| compound | space group | system | theory | remark | lowest antisite pair formation energy [eV] |
|---|---|---|---|---|---|
| Dy7As3Se6 | P-31m | elements: metals | r²SCAN | another defect is cheaper | 10.87 |
| trigonal Cd<sub>2</sub>SrAs<sub>2</sub> | P-3m1 | elements: metals | r²SCAN+rVV10 | - | 2.55 |
| tetragonal magnesium orthostannate | P4<sub>1</sub>22 | elements: metals | r²SCAN | - | 1.02 |
| hexagonal TcTiGe | P-62m | elements: metals | r²SCAN | - | 2.01 |
| Cd4TeSe3 | I-42m | elements: metals | r²SCAN | - | 3.87 |
| GeOsS | P212121 | - | r²SCAN+rVV10 | - | 5.48 |
| hexagonal Re<sub>3</sub>InN<sub>6</sub> | P-62m | elements: metals | r²SCAN | - | 9.50 |
| RbHfAsS | P21/m | elements: metals | r²SCAN | - | 4.65 |
| D88 pentatitanium trisilicide | - | elements: metals | PBEsol | - | 4.20 |
| orthorhombic ordered CdTe<sub>0.5</sub>Se<sub>0.5</sub> | Cmmm | - | HSE06 | another defect is cheaper | 4.37 |
| tetragonal Be<sub>2</sub>CaAs<sub>2</sub> | I4/mmm | - | r²SCAN+rVV10 | another defect is cheaper | 4.12 |
| Na3TaO4 | C2/m | elements: metals | r²SCAN | - | 2.38 |